Calculated properties

Calculations on the (0 0 1) facet of baddeleyite-type TiO2 (thickness t = 9.9 Å) with GGA-PBEsol yield a nearest-neighbor distance averaged over all atoms of 1.838 Å, a vertical distance between the film's topmost and bottommost nuclei of 9.383 Å and a shortest interatomic distance d_min of 1.784 Å.